First-principles data

* amorphous indium gallium zinc oxide with an atomic ratio of In:Ga:Zn = 1:4:1, Ga atom (bonded to 4 O; to 5 O without the defect; 2.19 Å from the defect) at an O vacancy (charge 0; the missing O was bonded to 2 Ga and 1 Zn; nearest metals Ga at 1.6 Å, Zn at 1.7 Å, Ga at 2.2 Å, Ga at 2.6 Å and In at 3.3 Å): r2SCAN meta-GGA (remark: not checked against measurements; a learned potential made the glass; with the core hole its sign may differ) initial-state Ga 1s binding-energy shift (relative to its element's mean in the defect-free film) 0.28 eV, initial-state Ga 1s binding-energy shift (relative to the same atom without the defect) 0.32 eV
* amorphous indium gallium zinc oxide with an atomic ratio of In:Ga:Zn = 2:3:1, Ga atom (with a share of the trapped electrons; neighbours O at 1.89, 1.91 and 2.01 Å; nearest metal Ga at 2.60 Å; 1.58 Å from the defect) at an O vacancy with one H 2.1 Å away (charge -1; as H on metal; the missing O was bonded to 1 In and 2 Ga; the metals nearest to the vacant site are Ga at 1.6 Å, Ga at 1.6 Å, In at 2.3 Å, Ga at 3.5 Å and Ga at 3.8 Å): r2SCAN meta-GGA (remark: not checked against measurements; a learned potential made the glass; metals trap two of the electrons, and in HSE06 such forms are almost never as stable as charge +1; without the cell's charged background, about 0.2 eV higher per unit of positive charge; with the core hole its sign may differ) initial-state Ga 1s binding-energy shift (relative to its element's mean in the defect-free film) 0.49 eV, initial-state Ga 1s binding-energy shift (relative to the same atom without the defect) 0.05 eV
* a-Ga-Zn-O (cation ratio Ga:Zn = 1:1), Ga atom (bonded to 4 O; 2.81 Å from the defect) at an O vacancy (charge 0; the missing O was bonded to 2 Ga and 1 Zn; nearest metals Ga at 1.6 Å, Zn at 1.7 Å, Ga at 2.8 Å, Zn at 3.0 Å and Ga at 3.2 Å): r2SCAN meta-GGA (remark: not checked against measurements; a learned potential made the glass; with the core hole its sign may differ) initial-state Ga 1s binding-energy shift (relative to its element's mean in the defect-free film) 0.34 eV, initial-state Ga 1s binding-energy shift (relative to the same atom without the defect) 0.19 eV
* amorphous Ga-Zn oxide (Ga:Zn = 2:1), Ga atom (bonded to 4 O; 3.81 Å from the defect) at an O vacancy (charge +2; the missing O was bonded to 2 Ga and 1 Zn; nearest metals Ga at 2.0 Å, Ga at 2.4 Å, Zn at 2.9 Å, Ga at 3.0 Å and Zn at 3.7 Å): r2SCAN meta-GGA (remark: not checked against measurements; a learned potential made the glass; includes a lasting rearrangement of the glass; without the cell's charged background, about 0.2 eV higher per unit of positive charge; with the core hole its sign may differ) initial-state Ga 1s binding-energy shift (relative to its element's mean in the defect-free film) 0.16 eV, initial-state Ga 1s binding-energy shift (relative to the same atom without the defect) 0.03 eV
* amorphous In-Ga oxide (In:Ga = 1:5), Ga atom (bonded to 5 O; 3.81 Å from the defect) at interstitial H (charge -1; as H on metal; nearest metals Ga at 1.5 Å, Ga at 2.7 Å, Ga at 2.8 Å, Ga at 2.9 Å and Ga at 3.1 Å): r2SCAN meta-GGA (remark: not checked against measurements; a learned potential made the glass; usually not the lowest form at this charge; without the cell's charged background, about 0.2 eV higher per unit of positive charge; with the core hole its sign may differ) initial-state Ga 1s binding-energy shift (relative to its element's mean in the defect-free film) 0.00 eV, initial-state Ga 1s binding-energy shift (relative to the same atom without the defect) -0.05 eV